First-principles data

Calculations on Al(N(CH3)2)2(iPr-amd) adsorbed on Al-terminated Ni2Al3(10-11) (iPr-amd: N,N'-diisopropylacetamidinate) with optB88-vdW//rev-vdW-DF2 (remark: the same calculation in rev-vdW-DF2 missed its lab check on binding energies) yield a ΔG of adsorption at 200 °C and a pressure of 10 Pa, harmonic adsorbate model of -0.74 eV, a ΔG of adsorption at 300 °C and a pressure of 10 Pa, harmonic adsorbate model of -0.36 eV and a ΔG of adsorption at 400 °C and a pressure of 10 Pa, harmonic adsorbate model of 0.01 eV.
Calculations on AlCl on the θ-CuAl2(101) surface terminated by Al and Cu with optB88-vdW//rev-vdW-DF2 (remark: the same calculation in rev-vdW-DF2 missed its lab check on binding energies) yield a ΔG of adsorption at 200 °C and a pressure of 10 Pa, harmonic adsorbate model of -0.64 eV, a ΔG of adsorption at 300 °C and a pressure of 10 Pa, harmonic adsorbate model of -0.41 eV and a ΔG of adsorption at 400 °C and a pressure of 10 Pa, harmonic adsorbate model of -0.19 eV.